Calculated properties

Pb3SnS4 (P4/mmm) was studied in GGA-PBEsol, where its calculated bandgap energy equals 0.00 eV.
Within r²SCAN, orthorhombic Ge2 S1 Se3 Sn2 (Pmm2, #25) is found to have a volume of 25.0 Å^3/atom.
Within GGA-PBEsol, monoclinic Cu1 Hg1 In1 Te3 (Cm, #8) is found to have a volume of 31.1 Å^3/atom.
Within HSE, monoclinic Ge3 Mo1 Si1 Ti1 (C2, #5) (-1.5% (010) biaxial strain) (remark: doubtful) is found to have an E_strained − E_unstrained of 8.015 meV per atom.
Within rVV10, monoclinic Bi1 S2 Te1 (C2, #5) is found to have an orientationally averaged effective hole mass (harmonic average) of 0.492 mₑ.
rhombohedral Ba3 O9 Sc4 (R-3, #148) (+4.5% (11-20) biaxial strain) was studied in GGA-PBEsol, where its E_strained − E_unstrained equals 44.34 meV per atom and its average of the two in-plane principal stresses (tension taken as positive) equals 10.41 GPa.
Within optPBE-vdW, Al2BNP2 (Cm) is found to have a formation energy of -0.66 eV atom⁻¹.
AlIn3S4Se2 (Cm) was studied in r²SCAN, where its formation energy equals -0.83 eV atom⁻¹.